{"compound": "WSiC2", "space_group": "P63mc", "method": "DFT (PBE)", "elastic stiffness c33 [GPa]": 456.3, "elastic stiffness c44 [GPa]": 59.73, "Poisson's ratio νH in the Hill approximation": 0.305, "polycrystalline longitudinal sound velocity [km s⁻¹]": 6.501, "speed of sound (shear waves, polycrystal) [km s⁻¹]": 3.443, "θD^el [K]": 503.5}
{"compound": "Ti3C2F", "space_group": "P-4m2", "method": "r2SCAN meta-GGA", "elastic stiffness c33 [GPa]": 302.9, "elastic stiffness c44 [GPa]": 55.96}